Calculations on Bi₃K₅Sr₂ in I4/mmm (lattice fixed to that of K₅Sr₂Sb₃) with PBE0 yield a theoretical bandgap energy of 1.16 eV.

Calculations on Ba₂HfO₉SrTi₂ in Cmmm with DFT-LDA yield a theoretical bandgap energy of 2.04 eV.

As measured, FRb (phase not stated) has a band gap of 10.3 eV (single crystal, direct). With GW (G₀W₀@PBE), we obtain for FRb in Pm3̄m a theoretical bandgap energy of 9.14 eV.

Calculations on LaYO3 in P3m1 (+2.25% biaxial strain in the (10-10) plane, other dimensions held) with GGA-PBE yield a theoretical bandgap energy of 3.95 eV.

Calculations on CoPtSi₂ in P2₁/m with DFT-LDA yield a theoretical bandgap energy of 0.00 eV.

Calculations on sinoite (N₂OSi₂) (+2.4% biaxial (001) strain at constant perpendicular cell length) with GW (G₀W₀@PBEsol) yield a theoretical bandgap energy of 6.67 eV.

With GGA-PBE, we obtain for ordered Sn₀.₁Ge₀.₁Si₀.₈ in R3m (+1.5% biaxial (0001) strain at constant perpendicular cell length) a theoretical bandgap energy of 0.16 eV.

Calculations on N₂SiZn in P3m1 with B3LYP yield a theoretical bandgap energy of 2.49 eV.

Calculations on fluorite-type CoSi2 in Fm-3m with LAK yield a theoretical bandgap energy of 0.00 eV.

Calculations on Be₂Cd₃S₄Te in I4̄m2 with HSE yield a theoretical bandgap energy of 1.35 eV.

Calculations on ordered Sc₀.₈In₀.₂N in I4/mmm (biaxially strained by +0.75% in the (001) plane) with mBJ yield a theoretical bandgap energy of 1.25 eV.

Calculations on ordered SrGa₁.₅Al₂.₅ in P2 (uniaxially strained by -1.2% along [001]) with GGA-PBEsol yield a theoretical bandgap energy of 0.00 eV.